DFT results

ωB97M-V/SMD//B3LYP-D4 with no outer waters predicts that aqueous [As(C2H3O2)2(OH)] (trigonal pyramidal, singlet, ligand bound by 2 carboxyl O; ligand, in any protonation state: acetate) has a lowest Wiberg bond order from As to the ligand's carboxyl O of 0.64, a highest Wiberg bond order from As to the ligand's carboxyl O of 0.68 and a Wiberg bond order from As to hydroxide of 0.87.